When O-site N with added F close to the a-SiO₂/a-InGaZnO₄ interface (in the amorphous InGaZnO₄, 3.0 Å away from interface 1) is calculated with DFT-HSE06 (remark: one site in one model; includes a wider rearrangement of the stack; an unsure charge correction; its depth differs with its charge; not checked against measurements), the binding energy of F relative to interstitial F at 5.1 Å into the amorphous InGaZnO₄, positive for bound, E_F at the a-InGaZnO₄ VBM is 0.96 eV and the energy to release F to an interstitial site 5.1 Å into amorphous InGaZnO₄, Fermi level at mid-gap of amorphous InGaZnO₄ is 1.10 eV.